DFT results

4H-silicon carbide (P63mc, no. 186), pair made of Cl substituting for C and Ga substituting for Si, 4H polytype, charge -1, spin 1/2, on the hexagonal site of C and the hexagonal site of Si, about C1 symmetry, nucleus: Si with 4 C at 1.88 to 1.89 Å and 1 Si at 2.64 Å, 2.64 Å from the atom with the most spin by r2SCAN on HSE06 geometries (remark: the isotropic part lacks core polarization) => isotropic ²⁹Si hyperfine coupling a -28.4 MHz, axial ²⁹Si hyperfine coupling b (A∥ = a + 2b) -1.05 MHz